Computed values

formula & symmetry & case & functional & theoretical band gap E$_{g}$ [eV] \\
\hline
orthorhombic sulphur trioxide & #40 & - & rev-vdW-DF2 & 4.24 \\
tetragonal NaAlSiS$_{4}$ & #82 & - & MS0 & 4.75 \\
monoclinic MgCrMoO$_{6}$ & #8 & - & GGA-PBEsol & 0.00 \\
tetragonal MnNiCd$_{6}$ & #139 & external pressure of 12 GPa & GGA-PBEsol & 0.00 \\